Crystal, Symmetry, Case, Theory, Remark, Result
Na2CdSnS4, "I-4, #82", -, r2SCAN, -, minimum site-exchange energy of two unlike atoms 0.56 eV
tetradymite (Bi2Te2S), R-3m, -, vdW-DF-cx, -, net magnetization 0.00 μB/atom
rock-salt MnO, Fm-3m, -, "HSE06 (on a learned potential's structures, which DFT didn't relax again where its forces were small, with any size correction from that potential's own relaxations, and in HSE06's lattice)", here with no correction for the supercell's size, HSE06 migration barrier of interstitial Cu along the lowest-energy path 0.311 eV
Y8CN3, "R-3m, #166", (0001) surface, the study of adsorption in BEEF-vdW (on RPBE's structures), -, BEEF-vdW ensemble spread of the O* binding energy 0.49 eV